First-principles data

At the r2SCAN level, WReB2 [I4_1md, no. 109] shows an elastic shear modulus of 151 GPa and a modulus of elasticity in tension of 399 GPa.
At the r2SCAN level, BaOs2O6 [Fm-3m, no. 225] shows an elastic shear modulus of 113 GPa and a modulus of elasticity in tension of 289 GPa.
At the r2SCAN+U level, Li2FeF4 [Pbam, no. 55] shows an elastic shear modulus of 26 GPa and a modulus of elasticity in tension of 70 GPa.
At the r2SCAN+U+rVV10 level, Fe3TeI4 [P2_13, no. 198] shows an elastic shear modulus of 8 GPa and a modulus of elasticity in tension of 20 GPa.
According to r2SCAN, RuIr3O8 [Immm, no. 71] has an elastic shear modulus of 108 GPa and a modulus of elasticity in tension of 288 GPa.
According to r2SCAN, Ca2FeNbO6 [P1] has an elastic shear modulus of 87 GPa and a modulus of elasticity in tension of 222 GPa.
At the r2SCAN+U+rVV10 level, FeWCl6 [P-31m, no. 162] shows an elastic shear modulus of 8 GPa and a modulus of elasticity in tension of 21 GPa.
At the r2SCAN level, MnFe2IrB2 [I4_1md, no. 109] shows an elastic shear modulus of 133 GPa and a modulus of elasticity in tension of 324 GPa.
According to r2SCAN, PtSnO4 [Pmc2_1, no. 26] has an elastic shear modulus of 61 GPa and a modulus of elasticity in tension of 151 GPa.
According to r2SCAN, Y3Cu4 [R-3] has an elastic shear modulus of 25 GPa and a modulus of elasticity in tension of 68 GPa.
At the r2SCAN+rVV10 level, Li3NbTe4 [P-43m, no. 215] shows an elastic shear modulus of 4 GPa and a modulus of elasticity in tension of 10 GPa.
At the r2SCAN level, half-Heusler TiFeSb shows an elastic shear modulus of 65 GPa and a modulus of elasticity in tension of 160 GPa.
At the r2SCAN level, Ir3Ge7 [Im-3m, no. 229] shows an elastic shear modulus of 100 GPa and a modulus of elasticity in tension of 249 GPa.
At the r2SCAN level, Ti15CrCu8O4 [R-3m, no. 166] shows an elastic shear modulus of 88 GPa and a modulus of elasticity in tension of 223 GPa.
At the r2SCAN level, ZnCo4S5 [I-4m2, no. 119] shows an elastic shear modulus of 36 GPa and a modulus of elasticity in tension of 92 GPa.
At the r2SCAN level, CuTiS2 [P3m1, no. 156] shows an elastic shear modulus of 38 GPa and a modulus of elasticity in tension of 100 GPa.
According to r2SCAN+U, SrFe4O7 [P-31c, no. 163] has an elastic shear modulus of 53 GPa and a modulus of elasticity in tension of 139 GPa.
According to r2SCAN, VWC2 [P63/mmc] has an elastic shear modulus of 200.3 GPa and a modulus of elasticity in tension of 503 GPa.
At the r2SCAN level, BeCN2 [Pc, no. 7] shows an elastic shear modulus of 137 GPa and a modulus of elasticity in tension of 335 GPa.
According to r2SCAN, Mn4Cu [I4/mmm, no. 139] has an elastic shear modulus of 49 GPa and a modulus of elasticity in tension of 126 GPa.
At the r2SCAN level, Ca2CuFeO3S [P4/nmm, no. 129] shows an elastic shear modulus of 54 GPa and a modulus of elasticity in tension of 140 GPa.
According to r2SCAN+U, Mn5O8 [R-3, no. 148] has an elastic shear modulus of 74 GPa and a modulus of elasticity in tension of 192 GPa.
According to r2SCAN, Sc2Rh3In [P-3m1, no. 164] has an elastic shear modulus of 73 GPa and a modulus of elasticity in tension of 190 GPa.
At the r2SCAN+rVV10 level, SnSe5 [C2/m, no. 12] shows an elastic shear modulus of 18 GPa and a modulus of elasticity in tension of 46 GPa.
At the r2SCAN level, Th3OsIrGa2 [Imm2, no. 44] shows an elastic shear modulus of 40 GPa and a modulus of elasticity in tension of 107 GPa.
At the r2SCAN level, Mn2NiGa [P4/nmm, no. 129] shows an elastic shear modulus of 58 GPa and a modulus of elasticity in tension of 150 GPa.
At the r2SCAN+U level, CrRuO4 [P2/c, no. 13] shows an elastic shear modulus of 114 GPa and a modulus of elasticity in tension of 292 GPa.
According to r2SCAN, La2MoO6 [P-3m1, no. 164] has an elastic shear modulus of 57 GPa and a modulus of elasticity in tension of 153 GPa.
According to r2SCAN+rVV10, In3Te4Br [C2, no. 5] has an elastic shear modulus of 10 GPa and a modulus of elasticity in tension of 26 GPa.
According to r2SCAN+rVV10, InGeSb [Pnma, no. 62] has an elastic shear modulus of 27 GPa and a modulus of elasticity in tension of 68 GPa.
According to r2SCAN, Hf3Fe3Ga2Si [P-62m, no. 189] has an elastic shear modulus of 83 GPa and a modulus of elasticity in tension of 207 GPa.
According to r2SCAN, Nb16Ni8C3 [R-3m, no. 166] has an elastic shear modulus of 58 GPa and a modulus of elasticity in tension of 159 GPa.